Simulation summary

Formula  Symmetry  System  Method  Remark  Result
Ba2GeAs2  P2_1/c  -  r2SCAN+rVV10  -  mean onsite force constant of the barium atoms 65 N/m; mean onsite force constant of the germanium atoms 148 N/m; mean onsite force constant of the arsenic atoms 90 N/m
half-Heusler VRuSb  -  holes in the valence band  r2SCAN+SOC  The undoped crystal's own electrons and holes change the coefficient by 10 μV/K or more up to 10¹⁹ per cm³ at 600 K and up to 10²⁰ at 900 K, and the second set's often at heavier doping and lower temperature too. Those values, of which some even have their sign reversed, hang on the gap, and on giving electrons and holes the same relaxation time. HSE06 gives these bands a gap of 1.05 eV  thermoelectric power at 900 K and a carrier density of 1e+18 cm⁻³ -21 μV/K; thermoelectric power at 900 K and a carrier density of 1e+19 cm⁻³ 38 μV/K; thermoelectric power at 900 K and a carrier density of 1e+20 cm⁻³ 322 μV/K; thermoelectric power at 900 K and a carrier density of 1e+21 cm⁻³ 228 μV/K
N2O3  P212121  -  r2SCAN and r2SCAN+rVV10  -  ion-clamped dielectric constant 3.00; ε_ionic 2.27; refractive index 1.73; optical birefringence 0.135; normal-incidence reflectivity from ε_∞ 0.072; α_el 6.30 Å³ per formula unit
RbPd2F5  Imma  at 300 K  DFT-r2SCAN  -  phonon thermal conductivity 1.1 W/m·K; lattice thermal conductivity κ_pure of isotopically pure material 1.1 W/m·K; lattice thermal conductivity at a grain size of 100 nm 1.0 W/m·K; phonon thermal diffusivity 0.48 mm²/s; volumetric heat capacity at constant volume 2.24 MJ/(m³ K); anharmonic phonon line width in % of frequency (heat-capacity-weighted average) 7.7